Calculated properties

| Compound | Symmetry | Case | Theory | Remark | Surface energy [J/m²] |
|---|---|---|---|---|---|
| Pd4AuZn5 | P4/mmm, tetragonal | (110) slab, 8.1 Å film | MS-B86bl | doubtful: it includes the strain energy of another functional's geometry | 1.34 |
| CaV2O6 | C2/c | (110) surface, 14.0 Å film | BEEF-vdW | doubtful: it includes the strain energy of another functional's geometry | 0.39 |
| W3RuIr2 | P4/mmm, tetragonal | (101) slab, 8.0 Å film | vdW-DF-C09 | doubtful: it includes the strain energy of another functional's geometry | 4.00 |
| CsKCd2Sb2 | P-3m1, trigonal | (11-20) slab, 7.2 Å film | HISS | doubtful: it includes the strain energy of another functional's geometry | 0.41 |
| BaRh2In | R-3m, rhombohedral | (11-20) slab, 9.2 Å film | r2SCAN+SOC | doubtful: it includes the strain energy of another functional's geometry | 0.99 |
| IrPTe | P213 | (001) surface, 9.0 Å film | PET-OMAD-S (machine-learned potential) | - | 1.17 |
| VB3 | R-3m | (11-20) surface, 4.4 Å film | DFT (PBEsol) | - | 3.45 |
| Nb2Mo3 | P4/mmm | (110) surface, 6.7 Å film | DFT (PBEsol) | - | 3.02 |